Simulation summary

Na₂MgSnBr₆ in R3, #146
functional: GGA-PBEsol
softest optical mode frequency at q = 0 (negative if unstable): 48.21 1/cm
average high-frequency dielectric constant: 3.984
zero-frequency electronic refractive index (directional average): 1.996
linear birefringence (e-ray index minus o-ray index): 0.016

LiAcPb₂Se₄ in I4/mmm, #139
functional: r²SCAN
softest optical mode frequency at q = 0 (negative if unstable): -73.14 1/cm

Sc2SbSe in P-6m2
functional: PET-MAD-S 1.6 (machine-learned potential)
softest optical mode frequency at q = 0 (negative if unstable): 132.4 1/cm

h-BN in P6₃/mmc, #194, uniaxial strain ∥ [1-100]: +1.5%
functional: r2SCAN+rVV10
softest optical mode frequency at q = 0 (negative if unstable): 51.39 1/cm

AgAuZnGeTe₄ in I-4, #82, at the lattice parameters of AgAuCdGeTe₄
functional: GGA-PBEsol
softest optical mode frequency at q = 0 (negative if unstable): 29.84 1/cm

LaYSeTe in R3m, #160
functional: GGA-PBEsol
softest optical mode frequency at q = 0 (negative if unstable): 112.9 1/cm
basal-plane ρe-ph at 300 K: 27.80 micro-ohm cm
phonon resistivity ρph parallel to c at T = 300 K: 80.82 micro-ohm cm
λe-ph: 0.276
300 K electron mean free path: 7.338 nm

ZrAgPdAu in Pmmm, #47
functional: MACE-MPA-0 (machine-learned potential)
softest optical mode frequency at q = 0 (negative if unstable): -64.82 1/cm

In₂Ga₃P₂As₃ in Imm2, #44, (001) biaxial strain, ε = -2%
functional: HSE
softest optical mode frequency at q = 0 (negative if unstable): 51.60 1/cm

ordered IrIn₀.₅Ga₀.₅ in P4/mmm, #123
functional: GGA-PBEsol
softest optical mode frequency at q = 0 (negative if unstable): 67.23 1/cm
basal-plane ρe-ph at 300 K: 7.306 micro-ohm cm
phonon resistivity ρph parallel to c at T = 300 K: 6.251 micro-ohm cm
λe-ph: 0.272
300 K electron mean free path: 20.53 nm

WTaTiC₃ in P-6, #174
functional: GGA-PBEsol
softest optical mode frequency at q = 0 (negative if unstable): 106.7 1/cm

CaCdAsCl in R-3m, #166
functional: PET-OMAD-S+D3(BJ) (machine-learned potential)
softest optical mode frequency at q = 0 (negative if unstable): 55.56 1/cm

Na₂MnSnSTe₃ in Cm, #8
functional: r²SCAN
softest optical mode frequency at q = 0 (negative if unstable): 50.49 1/cm